Calculated properties

| Formula | Symmetry | Case | Method | Remark | ΔEf [eV] |
|---|---|---|---|---|---|
| ZnHgCd2S4 | P1 | neutral Zn vacancy (V_Zn), 32-atom cell, chemical potentials of the pure elements | r2SCAN | - | 4.4 |
| NaPdPS4 | Fmmm | neutral Pd interstitial, 28-atom cell, from the pure elements | r2SCAN | - | 1.2 |
| TiWCoPt | Pmmm | neutral Co vacancy, 32-atom cell, from the pure elements | SevenNet-l3i5 (machine-learned potential) | doubtful: it relaxed to a cell whose proportions differ from the given one's by over 8% | 1.5 |
| MnPt7Ge2Bi2 | I4/mmm | neutral N in an interstitial position (N_i), 24-atom cell, chemical potentials of the pure elements | MACE-MPA-0 (machine-learned potential) | - | 2.0 |
| LiHSe | Cc | neutral Li vacancy, 72-atom cell, from the pure elements | MS-PBEl | doubtful: it includes the strain energy of another functional's geometry | 3.6 |
| Rh4MgGe6 | I-42m | neutral Rh vacancy (V_Rh), 33-atom cell, chemical potentials of the pure elements | r2SCAN | - | 2.8 |
| BaCuAs | P213 | neutral O interstitial, 24-atom cell, from the pure elements | WC | doubtful: it includes the strain energy of another functional's geometry | -2.5 |
| Ge4Si11C | Cm | neutral Si vacancy (V_Si) (site 5 of 11), 32-atom cell, chemical potentials of the pure elements | HSE06 | doubtful: it includes the strain energy of another functional's geometry | 3.3 |